Computed values

At the r2SCAN level, NaSbSe3 in C2/m shows a hole mass (harmonic mean over directions) of 0.602 m_e.

According to r2SCAN, Sb2Ti4O11 in #12 has a computed band gap of 2.20 eV.

According to HSE06, CdHgS2 in #122 (+0.5% biaxial strain in the (100) plane) has a volume of 25.8 Å³ per atom.

According to PBEsol, alpha-Zr (+3% shear strain between [11-20] and [0001]) has a density of states within about 0.2 eV of the Fermi level of 1.104 states/eV per atom, a mean Fermi velocity of 2.954 10⁵ m/s, a Drude plasma energy (mean over directions) of 4.124 eV, a resistivity times mean free path, ρλ (mean over directions) of 12.65 10⁻¹⁶ Ω m², an energy relative to the unstrained cell of 1.133 meV/atom and a shear stress of 0.607 GPa.

At the r2SCAN level, In2GaAlAs2P2 in #8 shows a computed band gap of 1.17 eV.

According to r2SCAN, ScInAl2N4 in #115 (at 5 GPa) has a lattice constant a of 3.251 Å, a lattice constant c of 9.275 Å, a density of 4.569 g/cm³, a mean distance to the nearest neighbour of 1.952 Å, a shortest distance from In to its first shell of neighbours of 2.124 Å and a longest distance from In to its first shell of neighbours of 2.124 Å.

At the HSE06 level, Y3Ru2In in #123 (+2% biaxial strain in the (110) plane) shows a volume of 22.3 Å³ per atom.

At the LDA level, Mg4ZnGa in #123 (remark: doubtful) shows a density of states within about 0.2 eV of the Fermi level of 0.342 states/eV per atom.